We ran revPBE+D3(BJ) on TeSe in F-43m, #216 and found that its density of states within about 0.2 eV of the Fermi level is 0.976 states/eV per atom, its mean Fermi velocity is 4.692 10⁵ m/s and its energy relative to the C2 structure is 612.9 meV/atom.
We ran r2SCAN meta-GGA on GaIn₃P₄ in Cm, #8 and found that its mean distance from the In site to its 4 nearest neighbours is 2.544 Å.
We ran CHGNet 0.3.0 (machine-learned potential) on MgZn₃O₄ in Pm, #6 (+1.5% shear strain between [001] and [100]) and found that its energy relative to the unstrained cell is 0.289 meV/atom and its shear stress is 0.487 GPa.
When AlSc₃O₆ in R3, #146 (-3% uniaxial strain along [0001]) is calculated with DFT (PBE), the volume is 11 Å³ per atom.
When Pb2FeTaO6 in P4/mmm (-2% biaxial strain in the (100) plane) is calculated with MACE-MPA-0 (machine-learned potential), the volume is 13 Å³ per atom.
We ran r2SCAN meta-GGA on niobium monophosphide in I4₁md, #109 and found that its volume is 16 Å³ per atom.
We ran DFT (PBE) on Zn₄HfGeSi₂N₈ in P1, #1 (remark: doubtful) and found that its hole mass (harmonic mean over directions) is 1.808 m_e.
When a 2D sheet of boron antimonide (+1.2% biaxial strain in its plane) is calculated with r2SCAN meta-GGA, the ionization energy is 4.7 eV.
When GeSn₉ in R3m, #160 is calculated with MACE-MPA-0 (machine-learned potential), the lowest optical phonon at the zone centre (negative if imaginary) is 19.78 cm⁻¹.
We ran MS2 on Hf₂ZrNbN₄ in Cmmm, #65 and found that its density of states within about 0.2 eV of the Fermi level is 0.366 states/eV per atom.
When Mg₅SeTe₄ in I-4, #82 is calculated with DFT (PBEsol), the electron effective mass is 0.17 electron masses.
We ran vdW-DF-cx on copper(I) gallium oxide in Cmmm, #65 (remark: doubtful) and found that its density of states within about 0.2 eV of the Fermi level is 0.243 states/eV per atom.
We ran DFT (PBE) on Cd₃Ga₂SnO₈ in Cm, #8 (+2% biaxial strain in the (100) plane) and found that its energy relative to the unstrained cell is 5.384 meV/atom and its mean in-plane stress, positive in tension is 3.278 GPa.
We ran MACE-MPA-0 (machine-learned potential) on BaPdCdGa₂ in P4/nmm, #129 (remark: without LO-TO splitting) and found that its highest zone-center phonon is 159 cm⁻¹.
We ran PBE+D3(BJ) on WReSe₄ in P-6m2, #187 (remark: doubtful) and found that its largest spin moment on one atom is 0.322 μB.
When Ti4CN3 in Cmmm is calculated with r2SCAN meta-GGA, the volume is 10 Å³ per atom.
When Mo₃Si₅C₈ in P3m1, #156 is calculated with PET-MAD-S 1.6 (machine-learned potential), the shear modulus (Hill average) is 110.3 GPa, the Young's modulus (Hill average) is 281.7 GPa, the elastic constant C11 is 375.2 GPa, the elastic constant C12 is 119.7 GPa, the elastic constant C13 is 119.6 GPa and the elastic constant C33 is 434.6 GPa.
When VCo3Si4 in R3 is calculated with SevenNet-l3i5 (machine-learned potential), the shear modulus (Hill average) is 71.83 GPa, the Young's modulus (Hill average) is 191.9 GPa, the elastic constant C11 is 282.4 GPa, the elastic constant C12 is 141.6 GPa, the elastic constant C13 is 151.4 GPa and the elastic constant C33 is 304.8 GPa.
Experiment gives ZnTe (F-43m) a formation enthalpy of -117.57 kJ/mol. We ran RPBE on NaCl-type zinc telluride (remark: doubtful: it includes the strain energy of another functional's geometry) and found that its formation energy is -0.1 eV per atom.
We ran MACE-MPA-0+D3(BJ) (machine-learned potential) on GeSiO₄ in Cmmm, #65 (+2.25% shear strain between [001] and [100]) (remark: without LO-TO splitting) and found that its highest zone-center phonon is 879 cm⁻¹.
We ran DFT (PBE) on Be₈Er₃Mn₂Rh in Immm, #71 and found that its volume is 14 Å³ per atom.
When K₂Na₂H₄SeS₃ in Cm, #8 (+4.5% shear strain between [100] and [010]) is calculated with DFT (PBE), the hole mass (harmonic mean over directions) is 1.073 m_e, the energy relative to the unstrained cell is 1.465 meV/atom and the shear stress is 0.405 GPa.
As measured, ZrO2 (Fm-3m) has a band gap of 5.8 eV (cubic fluorite, indirect). When c-zirconium(IV) oxide is calculated with PBE0, the calculated band gap is 5.7 eV.
Measurements on Ga0.75Al0.25As (alloy, F-43m) find a band gap of 1.81 eV (film, 300 K, direct, reflectivity). When Ga₃AlAs₄ in Pmm2, #25 (+1% biaxial strain in the (100) plane) is calculated with DFT (PBE), the calculated band gap is 0.3 eV.